clean Pt(111), reaction HfCl4 → HfCl3* + Cl* at a full inhibitor layer of ethanol (bound by EtOH → C2H5O* + ½ H2; 4.2 per nm²), less one molecule per cell,, in-plane cell area 1.67 nm², pressure of the gas 10 Pa by transition-state theory on optB88-vdW//r2SCAN+rVV10 (remark: not checked against measurements; a lower path may exist; from a constrained structure, not a true saddle; the inhibitors move aside, over an unknown barrier; the product can fall back, so it assumes a further step that takes 1 s; with estimated vibrations) -> base-10 logarithm of the per-site net rate in s⁻¹ at 150 °C, assuming no competing reactions -8.6, base-10 logarithm of the per-site net rate in s⁻¹ at 250 °C, assuming no competing reactions -6.8, base-10 logarithm of the per-site net rate in s⁻¹ at 350 °C, assuming no competing reactions -6.2